Computed values

Ta2CN (space group P63/mmc, No. 194) / DFT-r2SCAN / shear modulus 206 GPa / modulus of elasticity 514 GPa
KCu6O8 (001) surface (space group C2/m, No. 12) / r2SCAN+U+rVV10 / specific surface energy 0.28 J m-2
BeAl2SiP4 (space group Pc, No. 7), carriers: holes / PBEsol, with the gap widened to HSE06's / high-frequency dielectric constant with the band gap corrected to the HSE06 value 8.0 / static dielectric constant ε_0 with a scissor correction to the HSE06 gap 9.7
KNaGe2O5 (space group P21/c, No. 14) / r2SCANh / calculated lowest direct bandgap 4.71 eV / bandgap calculated with spin–orbit coupling (SOC) 4.71 eV / crystallographic density D_x 3.37 g cm⁻³
barium metaniobate (space group Pbam, No. 55) / r2SCANh / electronic dielectric constant 4.60 / lowest optical phonon frequency ω_opt(Γ) 39 cm⁻¹ / ω_max(Γ) with LO–TO splitting 862 cm⁻¹
HgIn2Ge2Si3As4 (space group Cc) / DFT-r2SCAN / ε_∞ (r2SCAN) 15.20
NbFeRuAl (space group F-43m, No. 216) / DFT-r2SCAN / bulk modulus K 235 GPa
K5BaPd9Se12 (space group Fmm2, No. 42) / DFT-r2SCAN / crystallographic density D_x 5.34 g cm⁻³ / energy relative to competing phases 34 meV/atom / atomization energy per atom 3.57 eV atom⁻¹ / DOS at the Fermi level 0.32 per eV per atom
Li4Ca3Si2N6 (space group C2/m) / r2SCAN+rVV10 / crystallographic density D_x 2.90 g cm⁻³ / energy relative to competing phases -31 meV/atom / atomization energy per atom 4.64 eV atom⁻¹
AgInSiS4 (space group I-4, No. 82) / DFT-HSE06 / calculated lowest direct bandgap 3.25 eV
CaNiZn2 (space group Cmcm, No. 63) / DFT-r2SCAN / E_form -0.27 eV atom⁻¹
CuSc31Se32S16 (space group C2/m) / r2SCANh / calculated E_gap 0.98 eV